Calculated properties

Be2 Cs1 F8 Hg1 (space group C2/m, monoclinic); DFT-r2SCAN; nearest neighbours (Be–F): 1.48 Å; nearest neighbours (Hg–F): 2.07 Å; nearest neighbours (Cs–F): 3.09 Å